Calculated properties

FeSbO₄ in Cmmm by r2SCAN+U (remark: with a gain too small to trust) => twist rate of the spin spiral 221 ° per nm, spin-spiral period 16 Å, spin-spiral turn angle between the closest neighbors that turn, measured from collinear alignment 74 °